Simulation summary

Within r2SCAN, CaMg4Pd2 in P42/mnm is found to have a computed band gap of 0.00 eV.
Within SCAN+rVV10, Cd5S3Se2 in Immm (remark: doubtful: the gap is so narrow that the bands may be crossed or inverted) is found to have a computed band gap of 0.11 eV.
Within PET-OMAD-S (machine-learned potential), the (110) surface of Nb2Rh2InSb in I-42d (6.5 Å film) is found to have a surface energy of 1.87 J/m2.
Within WC, MgCd3Zn2Te2Se4 in Cm (remark: doubtful: it includes the strain energy of another functional's geometry) is found to have an energy of mixing from MgCd3Zn2Se6 and MgCd3Zn2Te6 in the Cm structure of 12.16 meV/atom.